Task: estimate the r2SCAN meta-GGA result for Rh2Pt4In7Sn in Pm.
Answer: lattice parameter a 7.222 Å, lattice constant b 4.181 Å, unit-cell edge length c 9.955 Å, mass density 10.86 g/cc, mean nearest-neighbor separation 2.695 Å and conventional unit cell angle β 104.0 deg